* Sb2Te3, Br-on-Te substitution (6-fold site) in a sheet, 8.33% Br doping: PBE (remark: doubtful: the moment doesn't fit the electron count, so bands are partly filled on this k-mesh) net spin magnetic moment per cell 0.541 Bohr magnetons, max. atomic spin moment m_s 0.022 Bohr magnetons